Computed values

* ordered HgSe0.25S0.75 in Pm, gap: HSE06, wavelength: 589, thickness: 500: PBE with spin-orbit coupling, by independent particles and with the shift to HSE06's gap, at long wavelengths n(0) (IPA, with SOC) 2.71, Δn(ω→0) (IPA+SOC) 0.505